{"formula": "Pd2Si", "sg": "Fm-3m, cubic", "case": "(001) in-plane biaxial strain of +1.5%, no out-of-plane cell relaxation", "xc": "PET-OMat-S (machine-learned potential)", "energy relative to the unstrained structure [meV per atom]": 6.971, "average in-plane stress (σ_xx + σ_yy)/2 (tensile > 0) [GPa]": 4.564}
{"formula": "Ca2HgSb", "sg": "Fm-3m, cubic", "case": "+2% equibiaxial strain in (111)", "xc": "PBEsol", "remark": "doubtful", "energy relative to the unstrained structure [meV per atom]": 4.548}
{"formula": "Na2Mg2CS", "sg": "P4mm, tetragonal", "case": "-1.5% equibiaxial strain in (001)", "xc": "SevenNet-l3i5 (machine-learned potential)", "energy relative to the unstrained structure [meV per atom]": 2.301, "average in-plane stress (σ_xx + σ_yy)/2 (tensile > 0) [GPa]": -1.446}
{"formula": "ordered Ge0.25Si0.75", "sg": "P-4m2, tetragonal", "case": "+2.4% equibiaxial strain in (100)", "xc": "Tersoff (force field)", "energy relative to the unstrained structure [meV per atom]": 13.76, "average in-plane stress (σ_xx + σ_yy)/2 (tensile > 0) [GPa]": 4.298}